Computed values

Task: estimate the DFT (PBEsol) result for Zn incorporated on the Ga sublattice (ZnGa) (next to 4 Cu, 9 Ga and 1 Sc) in monoclinic ScCu5Ga7 (Cm) (substitution level 1/14).
Answer: substitutional energy 0.00 eV

Q: What does DFT (LDA) give for Se incorporated on the S sublattice (SeS) in stannite Cu2HgGeS4 (substitution level 1/16) (remark: doubtful: it includes the strain energy of another functional's geometry)?
A: The substitutional energy is 0.70 eV.

Q: What does hybrid DFT (HSE06) give for N incorporated on the O sublattice (NO) in infinite-layer CaCuO2 (substitution level 1/16) (remark: doubtful: it includes the strain energy of another functional's geometry)?
A: The substitutional energy is 4.78 eV.

Q: What does MS1 give for Ti incorporated on the Ta sublattice (Ti_Ta) in tetragonal TaVAl6 (P4/mmm) (substitution level 1/4) (remark: doubtful: it includes the strain energy of another functional's geometry)?
A: The substitutional energy is -0.34 eV.

Q: What does hybrid DFT (HSE06) give for Se incorporated on the P sublattice (SeP) (next to 3 Fe and 6 Ti) in hexagonal TiFeP (P-62m) (substitution level 1/9)?
A: The substitutional energy is 1.56 eV.

Q: What does HSE06+D3(BJ) give for In substituting for Sn in SnH2F2 (P21) (1 in 6) (remark: doubtful: it includes the strain energy of another functional's geometry)?
A: The substitutional energy is 1.09 eV.

Task: estimate the SevenNet-0 (machine-learned potential) result for Ni incorporated on the Pd sublattice (NiPd) (site 1 of 2) in orthorhombic Pd2In (Pnma) (substitution level 1/16).
Answer: substitutional energy 0.75 eV

Task: estimate the hybrid DFT (HSE06) result for Ta substituting for Ca in CaAl2O4 (P21/m) (1 in 4).
Answer: substitutional energy 6.93 eV

Task: estimate the GAM result for Lu incorporated on the Zr sublattice (LuZr) (site 1 of 4) in trigonal Zr5Te6 (P-3m1) (substitution level 1/15) (remark: doubtful: it includes the strain energy of another functional's geometry).
Answer: substitutional energy 0.17 eV

Task: estimate the vdW-DF2 result for Bi substituting for Pd in MoSi2-type Ti2Pd (I4/mmm) (1 in 9) (remark: doubtful: it includes the strain energy of another functional's geometry).
Answer: substitutional energy 2.31 eV

Q: What does DFT (PBEsol) give for O incorporated on the N sublattice (ON) (site 1 of 3) in triclinic NaTCM (NaC4N3) (P-1) (substitution level 1/18)?
A: The substitutional energy is -1.03 eV.

Q: What does vdW-DF2 give for Ag incorporated on the Mg sublattice (AgMg) (site 3 of 3) in orthorhombic ordered BaMg2Sn1.5Ge0.5 (C222) (substitution level 1/12) (remark: doubtful: it includes the strain energy of another functional's geometry)?
A: The substitutional energy is 0.62 eV.